Task: estimate the ωB97M(2)//PBE0-D3(BJ) result for the gas-phase reaction ZnMe(NMe2) → ZnHMe + MeN=CH2 (remark: not checked against measurements).
Answer: heat of reaction at 298 K (ΔH, negative if exothermic) 106.0 kJ mol⁻¹

Task: estimate the PBE0-D3(BJ) result for the gas-phase reaction Si2Cl6 → 2 SiCl3 (remark: not checked against measurements).
Answer: ΔH_rxn at 298 K 307.9 kJ mol⁻¹ and ΔrS at 298 K, 1 bar 194 J/(mol K)

Q: What does r2SCAN-D4//ωB97X-D3(BJ) give for the gas-phase reaction MoO2Br2 + Si(OCH3)(OSiH3)3 → MoO2(OSi(OSiH3)3)Br + CH3Br (second reactant: a molecular model of a methoxy group; surface modeled: silica) (remark: not checked against measurements)?
A: The heat of reaction ΔH at 298 K is -25.5 kJ mol⁻¹.

Q: What does PBE0-D3(BJ)//ωB97X-D3(BJ) give for the bimolecular gas-phase abstraction step CH3 + HfCl4 → CH3Cl + HfCl3 (remark: the same calculation in ωB97M-V missed its lab check on transition metals' reaction enthalpies; strong spin-orbit coupling is left out)?
A: The heat of reaction ΔH at 298 K is 143.6 kJ mol⁻¹.

Task: estimate the r2SCAN-D4//PBE0-D3(BJ) result for the gas-phase reaction AlH2(MeCp) → AlH2 + MeCp (remark: not checked against measurements).
Answer: ΔH_rxn at 298 K 317.5 kJ mol⁻¹

Q: What does PBE0-D3(BJ) give for the gas-phase reaction Al(CH3CH(CH2)CH3)2Cp → AlCp + CH3CH(CH3)CH2CH2CH(CH3)CH3 (remark: not checked against measurements)?
A: The ΔH_rxn at 298 K is 32.6 kJ mol⁻¹ and the ΔrS at 298 K, 1 bar is 143 J/(mol K).

Task: estimate the CCSD(T)//ωB97X-D3(BJ) result for the gas-phase protolysis SiH3N(CH3)2 + HCOOH → SiH2(N(CH3)2)(OCHO) + H2.
Answer: heat of reaction ΔH at 298 K -102.3 kJ mol⁻¹

Task: estimate the ωB97M-V//PBE0-D3(BJ) in PySCF result for the gas-phase reaction C2H4 → C2H2 + H2 (remark: not checked against measurements).
Answer: ΔH_rxn at 298 K 185.4 kJ mol⁻¹

Task: estimate the PW6B95-D3(BJ)//ωB97X-D3(BJ) result for the silyl-transfer reaction CuCl + SiHCl3 → Cu(SiCl3) + HCl in the gas phase (remark: not checked against measurements).
Answer: heat of reaction ΔH at 298 K 45.7 kJ mol⁻¹

Q: What does r2SCAN-D4//ωB97X-D3(BJ) give for the gas-phase ligand exchange Ru(C2H5)Cp(CO)2 + SiH2Cl2 → RuCpCl(CO)2 + SiH2ClCH2CH3 (remark: not checked against measurements)?
A: The heat of reaction ΔH at 298 K is 2.1 kJ mol⁻¹.

Task: estimate the CCSD(T)//PBE0-D3(BJ) result for the gas-phase reaction GeCl3(NHEt) → GeCl3(NH2) + C2H4 (remark: not checked against measurements).
Answer: heat of reaction at 298 K (ΔH, negative if exothermic) 68.4 kJ mol⁻¹

Task: estimate the ωB97M-V//PBE0-D3(BJ) result for the gas-phase reaction WOF4 + NH3 → WOF3(NH2) + HF (remark: not checked against measurements).
Answer: heat of reaction at 298 K (ΔH, negative if exothermic) 54.6 kJ mol⁻¹, Gibbs free energy of reaction at 298 K and 1 bar 53 kJ mol⁻¹, Gibbs free energy of reaction at 500 K and 1 bar 51 kJ mol⁻¹ and Gibbs free energy of reaction at 700 K and 1 bar 47 kJ mol⁻¹